| crystal | case | method | remark | IAO-derived net atomic charge q(Hf) in the ground state [e] |
|---|---|---|---|---|
| m-phase HfO₂(001) on an amorphous SiO₂ layer | Hf atom (bonded to 6 O at 2.07 to 2.37 Å; 2.0 Å from the defect's centre; 4.2 Å into the monoclinic HfO2 from the interface) at an O vacancy (charge -2; 5.9 Å into the monoclinic HfO2 from the interface) in a stack | HSE | one small model of the interface | 1.05 |
| amorphous HfO₂/monolayer MoS₂ stack | Hf atom (bonded to 6 O at 1.96 to 2.30 Å; 1.9 Å from the defect's centre; 2.2 Å into the amorphous HfO2 from the interface) at an O vacancy (charge +2; 1.1 Å into the amorphous HfO2 from the interface) in a stack | HSE06 on HSE06+D3(BJ) geometries | one small model of the interface; the defect has rebonded away from its first site | 1.61 |
| amorphous HfO2 on monolayer WS2 | Hf atom (bonded to 5 O at 1.94 to 2.56 Å and 1 S at 2.93 Å; 2.0 Å from the defect's centre; 1.4 Å into the amorphous HfO2 from the interface) at an O dangling bond (backed by two Hf) (charge -1; 1.2 Å into the amorphous HfO2 from the interface) in a stack | HSE06 on HSE06+D3(BJ) geometries | one small model of the interface | 1.44 |